First-principles data

According to ωB97M-V//ωB97X-D3(BJ), gaseous Mg(allyl)2 (name: bis(allyl)magnesium) has a C 2p character of the orbital vacated on vertical ionization of 95 % and a √⟨r²⟩ of the orbital emptied upon vertical ionization of 1.8 Å. According to ωB97M-V//ωB97X-D3(BJ), gaseous CuMe (name: methylcopper) has a C 2p character of the orbital vacated on vertical ionization of 40 %, a Cu 4s character of the orbital vacated on vertical ionization of 28 %, a Cu 3d character of the orbital vacated on vertical ionization of 28 % and a √⟨r²⟩ of the orbital emptied upon vertical ionization of 1.5 Å. According to ωB97M-V//ωB97X-D3(BJ), gaseous 1-C4H8 (name: 1-butene) has a C 2p character of the orbital vacated on vertical ionization of 90 %, a H 1s character of the orbital vacated on vertical ionization of 8 % and a √⟨r²⟩ of the orbital emptied upon vertical ionization of 1.5 Å. According to ωB97M-V//ωB97X-D3(BJ), gaseous In(CH2SiMe3)Cl2 (name: dichloro(trimethylsilylmethyl)indium) has a C 2p character of the orbital vacated on vertical ionization of 60 %, a Cl 3p character of the orbital vacated on vertical ionization of 23 %, an In 5s character of the orbital vacated on vertical ionization of 4 % and a √⟨r²⟩ of the orbital emptied upon vertical ionization of 2.4 Å.